Simulation summary

RPBE predicts that the (110) Fe3Co4 surface (I4/mmm, tetragonal) (remark: on (110), next to Co and Fe) has a dissociative adsorption barrier of gas-phase CO (RPBE) of 0.40 eV, a dissociation barrier of adsorbed CO (RPBE) of 1.67 eV, a DFT-RPBE transition state energy for dissociative chemisorption of CO of 0.40 eV and a RPBE energy of CO fragments coadsorbed on neighboring sites of -1.37 eV.

RPBE gives the (10-17) Hf2Nb2C3 surface (R-3m, rhombohedral) (remark: on (10−17), with the saddle 1.00 eV below the gas) a dissociative adsorption barrier of gas-phase CO (RPBE) of 0.00 eV.

RPBE gives the (0001) Nb3W2Mo4 surface (P-3m1, trigonal) (remark: on (0001), with the saddle 0.90 eV below the gas) a dissociative adsorption barrier of gas-phase CO (RPBE) of 0.00 eV.

RPBE predicts that the (0001) Hf2Zr3N4 surface (P-3m1, trigonal) (remark: on (0001), with the saddle 1.91 eV below the gas) has a dissociative adsorption barrier of gas-phase CO (RPBE) of 0.00 eV.

RPBE predicts that the (0001) Y2Au2Zn15 surface (R-3m, rhombohedral) (remark: on the YZn3 side of (0001), next to Y and Zn) has a dissociative adsorption barrier of gas-phase CO (RPBE) of 0.54 eV, a dissociation barrier of adsorbed CO (RPBE) of 1.18 eV, a DFT-RPBE transition state energy for dissociative chemisorption of CO of 0.537 eV and a RPBE energy of CO fragments coadsorbed on neighboring sites of -1.06 eV.

RPBE gives the (001) Hf5Ru3 surface (P4/mmm, tetragonal) (remark: on the second side of (001), with the saddle 3.25 eV below the gas) a dissociative adsorption barrier of gas-phase CO (RPBE) of 0.00 eV.